Calculated properties

According to r²SCAN+D3(BJ), FeTaCSe₂ [P3m1] has a frequency of the lowest Γ-point optical mode (negative values denote imaginary frequencies) of 105.6 1/cm.

According to HSE06, MgHgZn2Te4 [Cm] has an average volume per atom of 32 Å³/atom.

According to HSE06, In₂GaAs₂Sb [P1] has an average volume per atom of 28 Å³/atom.

At the PBEsol+D3(BJ) level, CaCdH2O2F2 [Pm] (remark: doubtful: it includes the strain energy of another functional's geometry) shows a formation energy per atom of -2.1 eV per atom.